* T-phase (P42/nmc) ZrO<sub>2</sub> (001) film with 6 layers of metal ions and vacuum on both sides, indexed in a 3.6 × 3.6 × 5.2 Å basis, double-sided NH<sub>3</sub> adsorption, 1 per side per 26 Å² cell: LDA on r²SCAN+rVV10 geometries (remark: not checked against measurements; the film left that phase as it relaxed, and what it became depends on the search) slab energy in excess of the bulk crystal and free NH<sub>3</sub> at 0 K, divided by the total area of both surfaces 0.655 J/m², relative energy ΔE taking the bulk m-phase (P21/c) and isolated NH<sub>3</sub> at 0 K as zero 230.8 meV per cation, mean NH<sub>3</sub> uptake energy per molecule, relative to the adsorbate-free film (negative if downhill) -1.628 eV
* freestanding (101)-oriented Hf<sub>0.5</sub>Zr<sub>0.5</sub>O<sub>2</sub> thin film 8 cation layers thick, cut from the ferroelectric orthorhombic Pca2_1 phase, polarization along c, alternating Hf and Zr planes, 2 O per 37 Å² cell on each surface replaced by 2 F each: one-shot HSE06 on r²SCAN+rVV10 orbitals and geometries (remark: not checked against measurements; includes the effect of the field from its faces' net charge; it may have no barrier to the lower form; only metastable) area-normalized excess energy ΔE/2A (average of both faces, relative to the crystal and free HF and H<sub>2</sub>O at 0 K) -0.311 J/m², ΔE vs. bulk m-phase (P21/c) and free HF and H<sub>2</sub>O at 0 K -23.1 meV per cation, reaction energy relative to the bare film per O replaced by 2 F, consuming HF and releasing H<sub>2</sub>O (negative if favorable) -2.428 eV
* a free-standing (001) film of 6 cation layers cut from tetragonal (P42/nmc) HfO2, indexed on a 3.6 × 3.6 × 5.2 Å cell, in-plane lattice relaxed, with areas as cut, bare: r²SCAN+rVV10 (remark: not checked against measurements; the film left that phase as it relaxed, and what it became depends on the search) surface excess energy per unit area relative to the parent crystal, averaged over both sides 1.216 J/m², relative energy with the bulk monoclinic (P21/c) phase set to zero 449.3 meV per cation, size of the vacuum-level shift from one face to the other 0.00 eV